Simulation summary

Q: What does r2SCAN+rVV10 give for Y-substituted wurtzite GaN (33.3% cation-site substitution) (cell relaxed to zero stress, single Ga32Y16N48 SQS, all units switched together via the layered hexagonal phase)?
A: The volume per cation site (at the transition state) is 26.01 Å³, the c/a ratio (at the transition state) is 1.358 and the calculated band gap (at the transition state) is 1.54 eV.

Task: estimate the r2SCAN+rVV10 result for La-substituted wurtzite Al0.67Sc0.33N (8.33% cation-site substitution) ((0001) film with ε_xx = ε_yy = -3% in the film plane, one Al28Sc16La4N48 SQS supercell, all dipoles reversed together via the layered hexagonal structure).
Answer: volume per cation site (at the transition state) 24.34 Å³, c/a ratio (at the transition state) 1.669 and calculated band gap (at the transition state) 1.94 eV

Task: estimate the r2SCAN+rVV10 result for polar orthorhombic (Pca21) ZrO2 with Y on 6.25% of the cation sites and Ta on 6.25% of the cation sites ((001) film at -2% biaxial strain, one quasi-random Zr28Y2Ta2O64 cell, lowest unconstrained path found for polarization reversal in 32 formula units).
Answer: volume per cation site (at the transition state) 33.15 Å³ and calculated band gap (at the transition state) 4.18 eV

Q: What does r2SCAN+rVV10 give for antipolar orthorhombic (Pbca) HfO2 with Si on 6.25% of the cation sites (clamped to the polar phase's (111) plane at +3% biaxial strain, in its own lowest orientation, one quasi-random Hf30Si2O64 cell)?
A: The volume per cation site is 33.79 Å³ and the mean in-plane stress (positive if tensile) is 11.0 GPa.

Task: estimate the r2SCAN+rVV10 result for wurtzite AlN alloyed with Ca and Zr at 16.7% and 16.7% of the cation sites, respectively ((0001) epitaxial film, 0% biaxial strain, alloy modeled by one Al32Ca8Zr8N48 SQS).
Answer: volume per cation site 24.35 Å³, c/a ratio 1.557, mean internal parameter u 0.3902 and mean in-plane stress (positive if tensile) 0.0 GPa

Task: estimate the r2SCAN+rVV10 result for Si-doped rocksalt AlN with Si on 6.25% of cation sites and charge-compensating cation vacancies on 2.08% (zero external stress, random alloy modelled by one Al44Si3N48 SQS).
Answer: volume per cation site 16.29 Å³

Task: estimate the r2SCAN+rVV10 result for antipolar o-HfO2 (Pbca) containing 6.25% Al and 3.12% Ti on a cation basis plus compensating V_O on 1.56% of the O sublattice (zero external stress, random alloy modelled by one Hf29Al2TiO63 SQS).
Answer: volume per cation site 32.33 Å³

Task: estimate the r2SCAN+rVV10 result for polar orthorhombic (Pca21) Hf0.5Zr0.5O2 with Co on 6.25% of the cation sites and compensating vacancies on 3.12% of the O sites (stress-free, one quasi-random Hf15Zr15Co2O62 cell, uniform polarization reversal through the tetragonal structure) (remark: the tetragonal structure is distorted).
Answer: volume per cation site (at the transition state) 33.28 Å³ and calculated band gap (at the transition state) 1.79 eV